Calculated properties

At the SevenNet-0 (machine-learned potential) level, NiAgCu2 (P4/mmm) shows a shear modulus (Hill average) of 33.53 GPa, a Young's modulus (Hill average) of 92.95 GPa, an elastic constant C11 of 176.7 GPa, an elastic constant C12 of 122.0 GPa, an elastic constant C13 of 122.0 GPa and an elastic constant C33 of 147.8 GPa.
According to PET-OMat-S (machine-learned potential), ordered Mo₀.₅W₀.₅GeSi (Cmm2, No. 35) (superlattice, 2/2 stacking) has a shear modulus (Hill average) of 138.3 GPa, a Young's modulus (Hill average) of 331.3 GPa, a Poisson's ratio (Hill average) of 0.198, a longitudinal speed of sound in a polycrystal of 6.318 km/s, a transverse speed of sound in a polycrystal of 3.879 km/s and an elastic Debye temperature of 522.9 K.
According to MACE-MPA-0 (machine-learned potential), Hf3Ta3Ti2 (Pmmm) (1 + 1 superlattice) (remark: doubtful: it relaxed to a cell whose proportions differ from the given one's by over 8%) has a shear modulus (Hill average) of 24.77 GPa, a Young's modulus (Hill average) of 70.02 GPa, a Poisson's ratio (Hill average) of 0.413, a longitudinal speed of sound in a polycrystal of 3.644 km/s, a transverse speed of sound in a polycrystal of 1.400 km/s and an elastic Debye temperature of 176.3 K.
According to PET-OMat-S (machine-learned potential), ordered Hf₀.₅Ti₀.₅C (C2/m, No. 12) has a shear modulus (Hill average) of 157.4 GPa, a Young's modulus (Hill average) of 385.7 GPa, a highest zone-centre vibration of the computed cell of 710.1 cm⁻¹, a Poisson's ratio (Hill average) of 0.225, a longitudinal speed of sound in a polycrystal of 6.984 km/s and a transverse speed of sound in a polycrystal of 4.160 km/s.